protolytic elimination of HCl from MoOCl₄ + HCOOH to form MoO(HCOO)Cl₃ in the gas phase by PW6B95-D3(BJ)//ωB97X-D3(BJ) (remark: the same calculation in ωB97M-V missed its lab check on activation energies; the saddle lies below the separated products) -> enthalpy barrier at 298 K with respect to the free reactants on the singlet potential energy surface -3.9 kJ mol⁻¹
non-crystalline In–Ga–Zn oxide with [In]:[Ga]:[Zn] = 2:1:2, O atom (bonded to 1 In, 1 Ga and 1 Zn at 1.82 to 2.09 Å), defect-free, quenched sample 4 by HSE06 on r2SCAN geometries (remark: such values missed their lab check; a learned potential made the glass) -> ¹⁷O quadrupole coupling constant (C_Q) 4.96 MHz
N-doped m-ZrO₂ (P21/c), 3.12% of anion sites substituted, with 1.56% compensating O vacancies, clamped to the polar phase's (001) plane at 0% biaxial strain, in its own lowest orientation, Zr32O61N2 cell by HSE06 on r2SCAN+rVV10 geometries (remark: not checked against measurements) -> calculated bandgap (counting any defect levels) 4.8 eV
capture of a free electron by vapor-phase CoCl(CO)₃ with dissociation to CoCl(CO)₂⁻ + CO by B2GP-PLYP-D3(BJ)//ωB97X-D3(BJ) (remark: not checked against measurements; a ground state's spin is unsure) -> minimum energy thermochemically required for the reaction at 0 K -0.37 eV
hydroxylated alpha-phase Al₂O₃ (0001) with 15.3 × 10¹⁴ bridging OH groups per cm², O atom (in C8H10O2Ru; bonded to C; one of 2 alike) of the adsorbed product of the step Ru(dmbd)(CO)3 → Ru(dmbd)(CO)2* + CO (dmbd = 2,3-dimethylbutadiene), coverage 0.73 per nm² by PBEsol ΔSCF on r2SCAN+rVV10 geometries (remark: its lab check passed, but had no case like this; the product may have lower forms) -> O 1s core-level binding energy (CLBE, from the surface's pre-adsorption vacuum level, aligned to one measured peak) 537.68 eV, O 1s relative binding energy (substrate line set to zero) 3.34 eV
amorphous In-Ga-Zn oxide (In:Ga:Zn = 10:1:1), O atom (neighbours Ga at 1.86 Å (which has 4 O), In at 2.05 Å (5 O), In at 2.28 Å (6 O), In at 2.57 Å (6 O); 2.08 Å from the defect) at an O vacancy (charge +2; the missing O was bonded to 2 In and 1 Ga; nearest metals In at 2.0 Å, In at 2.2 Å, Ga at 2.3 Å, In at 3.6 Å and Zn at 3.8 Å) by HSE06 on r2SCAN geometries (remark: such values missed their lab check; a learned potential made the glass; includes a lasting rearrangement of the glass) -> ¹⁷O quadrupole coupling constant (C_Q) 4.64 MHz, asymmetry parameter of the nuclear quadrupole interaction 0.44
RuO4 adsorbed on diamond(100)-(2×1), with one H on each dimer atom, coverage 0.99 per nm², intact by r2SCAN+rVV10 (remark: the gap nearly closes, so it's sensitive to the cell and method) -> closest-contact distance between adsorbate Ru and surface H atoms not bonded to each other 2.90 angstrom, largest Ru-O bond length change, adsorbed minus free molecule 0.011 angstrom
wurtzite GaN (P63mc), interstitial Pt, charge +2 by DFT (r2SCAN) (remark: such values missed their lab check, which had only other elements) -> initial-state E_B(defective) − E_B(pristine) for Ga 2p, averaged over 2 atoms 2.3 Å from the defect center 1.68 eV, initial-state Ga 2p core-level shift ΔE_B with respect to the perfect crystal for the atom at 2.6 Å from the defect centre 0.81 eV, initial-state Ga 2p core-level shift ΔE_B with respect to the perfect crystal for the atom at 2.7 Å from the defect centre 1.15 eV, initial-state E_B(defective) − E_B(pristine) for Ga 2p, averaged over 2 atoms 2.9 Å from the defect center 0.83 eV, initial-state Ga 2p core-level shift ΔE_B with respect to the perfect crystal for the atom at 3.5 Å from the defect centre 0.69 eV, initial-state Ga 2p core-level shift ΔE_B with respect to the perfect crystal for the atom at 4.1 Å from the defect centre 0.99 eV
a free-standing (110) film of 8 cation layers cut from cubic (Fm-3m) HfO2, with 2 H2O taken up on each face per 36 Å² cell by r2SCAN+rVV10 (remark: not checked against measurements; the film left that phase as it relaxed, and what it became depends on the search) -> surface excess energy per unit area relative to the parent crystal and gaseous H₂O at 0 K, averaged over both sides -0.264 J m-2, E_rel w.r.t. monoclinic P21/c bulk and H₂O(g) at 0 K 129.2 meV per cation
non-crystalline In–Ga–Zn oxide with [In]:[Ga]:[Zn] = 2:1:1, In atom (bonded to 4 O at 2.06 to 2.24 Å), defect-free, quenched sample 2 by r2SCAN with semicore states (remark: such values missed their lab check, which had only other elements; a learned potential made the glass) -> ¹¹⁵In quadrupolar coupling constant C_Q 337 MHz
SiCl₃OC(CH₃)(CHC(CH₃)(O)) surface species on Co/Si-terminated CoSi₂(110) by r2SCAN+rVV10//rev-vdW-DF2 (remark: the same calculation in rev-vdW-DF2 missed its lab check on binding energies; a lower, chelated state may have been missed) -> harmonic free energy of adsorption at 10 Pa and 200 °C -0.65 eV, harmonic free energy of adsorption at 10 Pa and 300 °C -0.33 eV, harmonic free energy of adsorption at 10 Pa and 400 °C -0.01 eV
P at the coincidence interface of Cu(111) with O-terminated α-quartz SiO2(0001), one solute atom per 0.66 nm², matched at 4:1 surface cells, rotated by 0°, SiO2 strained by 2.8% and 2.8% by DFT (r2SCAN) (remark: not checked against measurements; an idealized interface, with no sites tried inside the SiO2; the conductor would break within itself first; the bare oxygen-rich face may have a lower form) -> solute segregation energy to the free Cu fracture surface relative to a substitutional site in bulk Cu (negative if bound) -1.60 eV
Rh monovacancy on the Si termination of MnP-type RhSi(001), ideal cut, lowest-energy termination by DFT (r2SCAN) (remark: not checked against measurements; may depend on the cell's size; may not be converged with the cell's size; this ideal face wouldn't be stable in equilibrium) -> effective formation energy with chemical potentials set by the stoichiometric bulk crystal at 300 °C -0.31 eV
polar orthorhombic ZrO₂ (space group 29) with cation-site Gd at 6.25% and compensating O vacancies on 1.56% of the O sublattice, (111) film at +2% biaxial strain, one quasi-random Zr30Gd2O63 cell, single domain, axis 1 the long one and 3 along the polarization as counted from fluorite by DFT (PBEsol) (remark: not checked against measurements) -> second-order elastic constant C44 63 GPa, second-order elastic constant C55 49 GPa, second-order elastic constant C66 84 GPa
(0001) face of alpha-quartz SiO₂ bearing 9.7 geminal silanols per square nanometer, etch step (*O)2SiF2 + COF2(g) → (*O)SiF3 + *OCOF (COF2 breaking the Si-O back bond), 1.44 nm² cell by transition-state theory on HSE06-D3(BJ)//r2SCAN+rVV10 with a CCSD(T) cluster correction (remark: r2SCAN+rVV10 missed its lab check on barriers) -> log₁₀[r(1 Torr, 25 °C)/s⁻¹] for reaction from the gas phase (r per free site) -44.6, log₁₀[r(1 Torr, 250 °C)/s⁻¹] for reaction from the gas phase (r per free site) -25.6, log₁₀[r(1 Torr, 600 °C)/s⁻¹] for reaction from the gas phase (r per free site) -15.4, log10(k/s⁻¹) for barrier crossing from the adsorbed state at 25 °C -39.0, log10(k/s⁻¹) for barrier crossing from the adsorbed state at 250 °C -17.9, log10(k/s⁻¹) for barrier crossing from the adsorbed state at 600 °C -6.7
organosilicate glass (SiCOH) with CH2 as a quarter of its bridges (modelled as Si32C16O48H32), one NH3 molecule, at one cell's lowest site, centred 2.08 Å from the nearest atom of the undisturbed glass, closest contact H to H 2.28 Å by rev-vdW-DF2 on r2SCAN+rVV10 geometries (remark: not checked against measurements; the glass is a bond-switching model) -> solution energy E_sol (gas-phase reference, negative = bound) -0.41 eV